crystal  symmetry  system  functional  remark  result  experimental value
orthorhombic K2PbNiAs2  No. 64  -  PBE  -  mean atomic volume 28.5 Å³/atom  -
Mo3S4Se2  -  sheet  PBE  -  electron effective mass m* 0.52 mₑ  -
orthorhombic NaNO2  No. 44  ε_[010] = -1%, uniaxial  PBE  -  electron effective mass m* 3.03 mₑ  -
monoclinic Hf3ZrO8  No. 12  (001) in-plane biaxial strain of -3%  LDA  doubtful  electron effective mass m* 0.69 mₑ  -
cubic Sr2MgReO6  No. 225  -  r²SCAN  -  net magnetization 0.10 μB/atom  -
GaScO3  R3m  -  PBE  -  hole effective mass (harmonic mean over directions) 0.640 mₑ  -
tetragonal Mn6Cu2CO  No. 123  -  PBE  -  mean atomic volume 12.1 Å³/atom  -
kalsilite (KAlSiO4)  P63  -1% biaxial strain in the (11-20) plane  PBEsol  -  unit cell dimension a 5.127 angstrom; lattice parameter c 8.719 angstrom; density ρ 2.626 g/cc; average nearest-neighbor distance 1.825 angstrom; shortest K–neighbor distance in the first coordination shell 2.910 angstrom; first-shell K bond distance (max.) 2.979 angstrom  unstrained KAlSiO4 (kalsilite, P63): a = 5.16, c = 8.703 Å (298 K, X-ray diffraction), density = 2.6 g/cm³
hexagonal HfWN2  No. 187  2 GPa  SCAN  -  electronic DOS in a window of about ±0.2 eV centered on the Fermi energy 0.196 states/eV per atom; average band velocity magnitude at EF 2.903 10⁵ m/s  -
Cs2PdI6  I4/mmm  -  PBEsol  doubtful: the gap is so narrow that the bands may be inverted  electron effective mass m* 0.14 mₑ  -
trigonal Cd2STe  No. 156  +1% axial strain along [11-20] at fixed cross-section  PBE+D3  doubtful: so small a gap may close between the k-points  theoretical energy gap 0.02 eV  -
trigonal TiSnSi2O8  No. 143  P3-ordered, unlike-pair fraction 100%  PBE  -  unit cell dimension a 5.563 angstrom; lattice parameter c 9.314 angstrom; density ρ 2.333 g/cc; average nearest-neighbor distance 1.669 angstrom  -
W3GeO8  Pmmm  -  PET-MAD-S 1.6 (machine-learned potential)  -  mean atomic volume 10.7 Å³/atom  -
cubic Ba2ZnOsO6  No. 225  3 GPa  r²SCAN  -  net magnetization 0.20 μB/atom  -
trigonal InScN2  No. 156  ε_[1-100] = +2%, uniaxial  PBEsol  -  lowest zone-center optical phonon frequency (negative if imaginary) 123.4 1/cm; relative permittivity εr (electronic contribution, averaged over directions) 7.020  -
monoclinic PtNiGeSi  No. 6  -  AM05  -  theoretical energy gap 0.00 eV  -
monoclinic TaNb4N5  No. 8  ε_[001] = -2%, uniaxial  PET-MAD-S 1.6 (machine-learned potential)  -  E(ε) − E(0) 7.182 meV per atom; uniaxial stress (+ tensile, − compressive) -10.86 GPa  -
cubic Zr3SiO8  No. 215  ε_[110] = +2.4%, uniaxial  rigid-ion Morse (force field)  -  E(ε) − E(0) 2.416 meV per atom; uniaxial stress (+ tensile, − compressive) 3.093 GPa  -
orthorhombic CaF2  No. 26  -  PBE+D3(BJ)  doubtful: it includes the strain energy of another functional's geometry  ΔE relative to Pnma 150.2 meV per atom  -
HfZrNb2O8  Amm2  +2% biaxial strain in the (001) plane, other dimensions held  r²SCAN  -  theoretical energy gap 0.00 eV  -
monoclinic TiGe2O6  No. 5  (010) in-plane biaxial strain of -2%  SevenNet-l3i5 (machine-learned potential)  -  E(ε) − E(0) 2.307 meV per atom; direction-averaged in-plane stress σip (positive for tension) -1.129 GPa  -
ScGe2SbTe5  P3m1  +1.2% biaxial strain in the (0001) plane  LDA  -  theoretical direct gap Eg,dir 0.270 eV  -
cubic CsGeBr3  No. 221  -  LDA  -  theoretical direct gap Eg,dir 0.547 eV  -
trigonal Al3PAs2  No. 156  +4.5% [11-20]/[0001] shear strain  PBE  -  average nearest-neighbor distance 2.423 angstrom; shortest Al–neighbor distance in the first coordination shell 2.388 angstrom; first-shell Al bond distance (max.) 2.481 angstrom  -
PtNi3Zn4  R3  -  r²SCAN  doubtful: it includes the strain energy of another functional's geometry  E_form -0.20 eV/atom  -
trigonal Cu2SbBr  No. 156  -  PBE  -  mean atomic volume 23.6 Å³/atom  -
ScInGa2O6  Cm  +3% biaxial strain in the (001) plane  PBEsol  -  unit cell dimension a 13.17 angstrom; unit-cell parameter b 3.314 angstrom; lattice parameter c 5.933 angstrom; density ρ 5.254 g/cc; average nearest-neighbor distance 1.935 angstrom; shortest O–neighbor distance in the first coordination shell 1.858 angstrom  -
B20 RuSi  -  -  PBEsol  -  mean atomic volume 12.9 Å³/atom  -
monoclinic KNaH4N2  No. 6  4.5 GPa  LDA  doubtful: the cell isn't fully relaxed  theoretical direct gap Eg,dir 2.480 eV  -
hexagonal MnTe  No. 194  (11-20) in-plane biaxial strain of +2%  PBE  doubtful  electronic DOS in a window of about ±0.2 eV centered on the Fermi energy 0.271 states/eV per atom  -
orthorhombic InGa2P3  No. 21  -  GFN1-xTB (tight binding)  without LO-TO splitting  ω_max(Γ) 363 1/cm  -
SnSSe  -  sheet  PBE0@PBE  doubtful  electron affinity 5.22 eV  -